{"formula": "BiNSc₄Sn", "sg": "Cmcm, No. 63", "xc": "r²SCAN", "avg. Bader charge (Sc) [e]": 1.48, "avg. Bader charge (Sn) [e]": -2.09, "avg. Bader charge (Bi) [e]": -1.83, "avg. Bader charge (N) [e]": -2.02}
{"formula": "gugiaite (BeCa₂O₇Si₂)", "xc": "r²SCAN", "avg. Bader charge (Ca) [e]": 1.64, "avg. Bader charge (Be) [e]": 1.77, "avg. Bader charge (Si) [e]": 3.30, "avg. Bader charge (O) [e]": -1.67}
{"formula": "Al₉Pt₃Y₂", "sg": "C2/c, No. 15", "xc": "r²SCAN", "avg. Bader charge (Y) [e]": 1.45, "avg. Bader charge (Pt) [e]": -4.65, "avg. Bader charge (Al) [e]": 1.23}
{"formula": "BiCs₄La₃S₈", "sg": "R3̄m, No. 166", "xc": "r²SCAN+rVV10", "avg. Bader charge (Cs) [e]": 0.79, "avg. Bader charge (La) [e]": 1.92, "avg. Bader charge (Bi) [e]": 1.38, "avg. Bader charge (S) [e]": -1.29}
{"formula": "huntite-type neodymium gallium borate", "xc": "r²SCAN", "avg. Bader charge (Nd) [e]": 2.30, "avg. Bader charge (Ga) [e]": 2.09, "avg. Bader charge (B) [e]": 2.43, "avg. Bader charge (O) [e]": -1.52}
{"formula": "Ca₂Ga₃Zn₅", "sg": "Ibam, No. 72", "xc": "r²SCAN", "avg. Bader charge (Ca) [e]": 1.40, "avg. Bader charge (Zn) [e]": -0.27, "avg. Bader charge (Ga) [e]": -0.48}
{"formula": "IrLa₂Pt₃Sn₄", "sg": "P4̄m2, No. 115", "xc": "r²SCAN", "avg. Bader charge (La) [e]": 1.65, "avg. Bader charge (Ir) [e]": -1.12, "avg. Bader charge (Pt) [e]": -1.39, "avg. Bader charge (Sn) [e]": 0.50}
{"formula": "InNb₂Ni₂", "sg": "P4/mbm, No. 127", "xc": "r²SCAN", "avg. Bader charge (Nb) [e]": 1.09, "avg. Bader charge (Ni) [e]": -1.01, "avg. Bader charge (In) [e]": -0.15}